Calculations on a surface Si atom (bonded to 3 Si, and to N of the adsorbate; 1.7 Å below the adsorbate-free surface's top heavy atom) beside reacted Al(NMe2)3 (turned into C6H18AlClN3 (with Cl from the slab, on Si)) on Cl–Si(100)(2×1) with one Si–Cl bond per dimer atom (areal coverage of 0.85 per square nanometer) with PBEsol ΔSCF on r²SCAN+rVV10 geometries (remark: its lab check passed, but had no case like this; other products may be lower; less sure, as electrons probably drifted into a level that the hole pulls down) yield a binding energy Eb of the silicon 2p3/2 level with respect to the vacuum level of the surface without adsorbates (calibrated to one measured line) of 105.83 eV and a Si 2p3/2 binding energy shift relative to the substrate peak of 0.82 eV.

Calculations on a Si atom (in SiH3; bonded to 3 H, and to O of the surface) of the adsorbed product of the step O-H* + SiH3(NiPr2) → O-SiH3* + HNiPr2 on α-quartz SiO2(0001) with a geminal silanol density of 9.7 nm⁻² (areal coverage of 0.70 per square nanometer) with HSE06 ΔSCF on r²SCAN+rVV10 geometries (remark: its lab check passed, but had no case like this; the product may have lower forms) yield a binding energy Eb of the silicon 2p3/2 level with respect to the vacuum level of the surface without adsorbates (calibrated to one measured line) of 107.39 eV and a Si 2p3/2 binding energy shift relative to the substrate peak of -1.35 eV.

Calculations on a Si atom (in a molecule with no bond to the surface; bonded to 2 H and 2 N) of intact adsorbed SiH2(NHtBu)2 on NH2/NH-terminated β-Si3N4(0001) with 6.0 NH2 nm⁻² and 6.0 NH nm⁻² (areal coverage of 0.67 per square nanometer) with PBEsol ΔSCF on r²SCAN+rVV10 geometries (remark: its lab check passed, but had no case like this) yield a binding energy Eb of the silicon 2p3/2 level with respect to the vacuum level of the surface without adsorbates (calibrated to one measured line) of 105.08 eV and a Si 2p3/2 binding energy shift relative to the substrate peak of 0.53 eV.

With r²SCAN ΔSCF on r²SCAN+rVV10 geometries, we obtain for a Si atom (in C4H11O3Si; bonded to 3 O, and to 2 O of the surface) of the adsorbed product of the step O-Si(OEt)3* + H2O → O-Si(OH)(OEt)2* + EtOH (earlier: Si(OEt)4 binds at O-H and loses OEt as EtOH) on hydroxylated monoclinic HfO2(-111), with 2.3 terminal OH and 2.3 bridging OH per nm² (coverage 0.76 per nm²) (remark: its lab check passed, but had no case like this; the product may have lower forms) a binding energy Eb of the silicon 2p3/2 level with respect to the vacuum level of the surface without adsorbates (calibrated to one measured line) of 107.25 eV.

Calculations on a Si atom (bonded to 2 H and 2 N) of intact adsorbed SiH2(NEt2)2 on amorphous Al2O3 with a surface OH density of 7.2 nm⁻² (areal coverage of 0.45 per square nanometer) with PBEsol ΔSCF on r²SCAN+rVV10 geometries (remark: its lab check passed, but had no case like this; one small patch, and a learned potential made the glass; the surface is metastable, as it has a lower form) yield a binding energy Eb of the silicon 2p3/2 level with respect to the vacuum level of the surface without adsorbates (calibrated to one measured line) of 106.32 eV.

Calculations on a Si atom (in ClH2Si; bonded to 2 H and Cl, and to O of the surface) of reacted SiH2Cl2 (split into ClH2Si (on O) and Cl (on Zn)) on hydroxylated wurtzite ZnO(0001), with 5.6 bridging OH per nm² (coverage 0.92 per nm²) with PBEsol ΔSCF on r²SCAN+rVV10 geometries (remark: its lab check passed, but had no case like this; the slab has an unscreened polarization field; the slab's own field lowers the top's lines by roughly 0.2 eV against the substrate's; other products may be lower) yield a binding energy Eb of the silicon 2p3/2 level with respect to the vacuum level of the surface without adsorbates (calibrated to one measured line) of 104.87 eV.

With PBEsol ΔSCF on r²SCAN+rVV10 geometries, we obtain for a Si atom (in C3H9Si; bonded to 3 C, and to 2 Cu of the surface) of the adsorbed product of the step SiMe3(NMe2) → SiMe3* + NMe2* on bare Cu(110) (coverage 0.93 per nm²) (remark: its lab check passed, but had no case like this; the product may have lower forms) a binding energy of the Si 2p3/2 photoemission line (zero at the Fermi level, calibrated using one measured line) of 99.46 eV.

Calculations on a Si atom (in C4H12NSi; bonded to 2 C and N, and to C of the surface) of reacted SiMe3(NMe2) (split into C4H12NSi (on C and Si) and CH3 (on Si)) on non-passivated (11-20) surface of 4H-SiC (areal coverage of 0.93 per square nanometer) with HSE06 ΔSCF on r²SCAN+rVV10 geometries (remark: its lab check passed, but had no case like this; other products may be lower) yield a binding energy Eb of the silicon 2p3/2 level with respect to the vacuum level of the surface without adsorbates (calibrated to one measured line) of 106.86 eV and a Si 2p3/2 binding energy shift relative to the substrate peak of 1.29 eV.

Calculations on a surface Si atom (bonded to 2 Si and 3 Ti, and to C of the adsorbate; 0.1 Å below the adsorbate-free surface's top heavy atom) beside intact adsorbed CH2 on clean (001)-oriented C54 TiSi2 surface (areal coverage of 0.64 per square nanometer) with r²SCAN ΔSCF on r²SCAN+rVV10 geometries (remark: its lab check passed, but had no case like this; the thin slab distorts; the surface is metastable, as it has a lower form) yield a binding energy of the Si 2p3/2 photoemission line (zero at the Fermi level, calibrated using one measured line) of 99.43 eV, a Si 2p3/2 binding energy shift relative to the substrate peak of 0.45 eV, an initial-state Si 2p3/2 chemical shift referenced to the substrate signal of 0.45 eV and a final-state (screening) contribution to the Si 2p3/2 binding energy shift from the substrate line of 0.00 eV.